Simulation summary

* Sc2Nb2Fe2SiGe3 in Cm, +1.5% biaxial strain in the (100) plane: DFT-PBEsol calculated band gap 0.0 eV
* AgPO3 (silver metaphosphate) in R-3, #148: DFT (LDA) calculated band gap 1.1 eV
* Ni2AgCu5 in C2/m, #12, +3% uniaxial deformation along [001], cell otherwise fixed: DFT-HSE06 calculated band gap 0.0 eV
* NaAuC2 in P4/mmm, #123: DFT-HSE06 calculated band gap 2.0 eV
* InBPAs in R3m: DFT-HSE06 calculated band gap 0.0 eV
* GaAlPAs in Pmm2, #25, -2% equibiaxial strain in (001): LMBJ calculated band gap 1.8 eV
* Na2BePbP2 in P3m1, #156, -2% equibiaxial strain in (0001): B1WC calculated band gap 0.8 eV
* Hf4Te5S3 in Cm, #8: HISS+SOC (remark: doubtful: so small a gap may close between the k-points) calculated band gap 0.1 eV